r2SCAN+rVV10 gives a surface F atom (bonded to 2 Hf; 3.0 Å below the adsorbate-free surface's top heavy atom) beside intact adsorbed ZrCp(NMe2)3 on HfO2(-111) (monoclinic, fluorinated, F coverage 18.3 nm⁻²) (adsorbed at a surface density of 0.76 × 10¹⁴ per cm²) (remark: the surface is metastable, as it has a lower form; partly dissociated, with a bond stretched by over 18%; a bond of the surface opens) a shortest bond length F-Hf of 2.05 Å and a longest bond length F-Hf of 2.08 Å.